First-principles data

Task: estimate the LAK on r²SCAN geometries result for a Zn atom (bonded to 4 O; 2.22 Å from the defect) at interstitial H (charge -1; as a hydroxyl; nearest metals Zn at 2.2 Å, Zn at 2.3 Å, Ga at 2.4 Å, In at 2.7 Å and In at 3.0 Å) in amorphous-phase InGaZnO4 (remark: such values missed their lab check; a learned potential made the glass; it may ionize in a larger cell; metals trap two of the electrons, and in HSE06 such forms are almost never as stable as charge +1; includes a lasting rearrangement of the glass).
Answer: ⁶⁷Zn NQCC (C_Q) 19.3 MHz